First-principles data

Ga on Zr's site next to Ta on Zr's site in monoclinic ZrO2 [P21/c] (charge -1, spin 1/2, about C1 symmetry, nucleus: Zr with 7 O at 2.06 to 2.33 Å, 3.27 Å from the atom with the most spin) was studied in HSE06 (remark: hardly checked against measurements for such a metal; the isotropic part lacks core polarization), where its Zr-91 spin-dipolar hyperfine constant A_dip (A∥ = A_iso + 2A_dip) equals 1.70 MHz.

Os on Pt's site at the coherent twin boundary on (111) in Pt [Fm-3m] was studied in r²SCAN, where its osmium Bader net charge at the nearest site to the fault plane equals 0.51 e, its nearest-neighbour distance of Os at the site closest to the fault plane equals 2.754 Å, its net atomic charge of Os from Bader analysis, far from the fault equals 0.53 e, its shortest bond length of Os in the bulk-like region away from the fault equals 2.741 Å and its relaxation volume at a bulk-like site far from the fault plane equals -1.5 Å3.

Within ωB97X-D3(BJ), gaseous Ru(NH2)Cl3 is found to have a permanent dipole moment of 4.55 D.

An O atom (bonded to 1 In and 2 Ga; 2.98 Å from the defect) at an O vacancy (charge +2; the missing O was bonded to 1 In and 2 Ga; nearest metals Ga at 1.9 Å, Ga at 2.3 Å, In at 2.5 Å, In at 3.0 Å and Ga at 3.2 Å) in amorphous In-Ga-Zn oxide (In:Ga:Zn = 2:3:1) was studied in HSE06 on r2SCAN geometries (remark: such values missed their lab check; a learned potential made the glass), where its ¹⁷O quadrupolar coupling constant C_Q equals 6.00 MHz.

CH2(ads) on Ru(0001) with an initial acetylacetonate coverage of 2.5 per nm² (1.59 nm² cell, acac: acetylacetonate) was studied in optB88-vdW//rev-vdW-DF2 (remark: the same calculation in rev-vdW-DF2 missed its lab check on clean surfaces; the clean surface's cell may differ in width), where its change in adsorption energy relative to the clean surface (positive = weaker binding) equals 0.20 eV.

dissociation of adsorbed BH2OC(CH3)(CHC(CH3)(O)) into acac* and BH2* on Rh(111) (acac: acetylacetonate) was studied in harmonic transition-state theory on r2SCAN+rVV10//rev-vdW-DF2 (remark: the same calculation in rev-vdW-DF2 missed its lab check on barriers; a lower, chelated state may have been missed; the slab's lower magnetic state isn't used), where its log10(k1/s⁻¹), forward step, T = 200 °C equals 6.5, its log10(k1/s⁻¹), forward step, T = 300 °C equals 7.7 and its log10(k1/s⁻¹), forward step, T = 400 °C equals 8.5.

Interstitial Ti in Zn4SeS3 [P-43m] (an ordered alloy) was studied in r2SCAN with HSE06 band edges (remark: a lower state may be missing), where its ZPL (h⁺ capture at q = +1) equals 1.71 eV, its lattice reorganization energy λ (h⁺ capture, initial q = +1) equals 0.30 eV, its average phonon energy for hole capture in charge state +1 equals 31 meV, its lower-bound Huang-Rhys factor for capture of a hole by the defect with charge +1 equals 9.6, its classical barrier for nonradiative hole capture in charge state +1 equals 1.70 eV and its PL band width W(300 K) for hole capture by the +1 state equals 0.31 eV.

The reaction Hf-O + H2 → Hf-H + H-O of one molecule with one Hf-O bond in glassy Hf2Si2O5N2 (typical-bond average, N = 3) was studied in r2SCAN+rVV10 (remark: this method missed its lab check on reaction energies; a learned potential made the glass; the search is unsure in glasses with a metal; at some sites the attacked bond doesn't fully break; at some sites the search may have missed a lower form), where its reaction energy ΔE referenced to the isolated molecule and the bare glass, negative if favorable equals 1.74 eV.

the reaction WCl6* → WCl5* + Cl* on Si-terminated tetragonal WSi2(112) precovered with 4.8 CH3 per nm² (1.24 nm² cell) was studied in rev-vdW-DF2 (remark: the barrier may be too high, as the path starts above the reactants' lowest state; the layer rearranges into a higher form than its reference, and a lower one may exist), where its W-Cl separation at the saddle point for the dissociating bond equals 3.38 Å, its magnitude of the TS imaginary frequency with the slab atoms held fixed equals 12 cm⁻¹, its net Bader charge of the adsorbate at the transition state equals -0.94 e and its zero-point energy contribution to the forward activation barrier equals -0.01 eV.

Within DD-PBE0 on HSE06 geometries, Zn at the La position in hexagonal lanthanum sesquioxide (q = 0, S = 1/2, approximate Cs symmetry) (remark: a lower, rearranged state exists) is found to have a combined contribution of all lanthanum atoms to the net spin magnetisation of -0.01 electrons, a combined contribution of all oxygen atoms to the net spin magnetisation of 1.01 electrons and a combined contribution of all zinc atoms to the net spin magnetisation of 0.00 electrons.

Pd at the Ga position in beta-gallium sesquioxide (Ga site in a shell of 6 O, mean radius 2.00 Å, charge states +1 and 0 with net moments of 0 μB and 1 μB respectively) was studied in r²SCAN (remark: the host also self-traps holes; such values missed their lab check), where its PL band width W(0 K) for hole capture by the 0 state equals 0.53 eV.

Within r2SCAN+rVV10, wurtzite Al0.75Sc0.25N co-doped with Mg (2.08% of cation sites) and Si (2.08% of cation sites) (zero external stress, single Al34Sc12SiMgN48 SQS cell, concerted ferroelectric switching via layered hexagonal geometry) (remark: not checked against measurements) is found to have a switching barrier Eb of 121.6 meV per formula unit, an energy of the switched state referenced to the as-built state, dopants staying on the same sites of 8.1 meV per formula unit and a half of the polarisation reversal 2P_s along the c-axis of 117.6 μC cm⁻².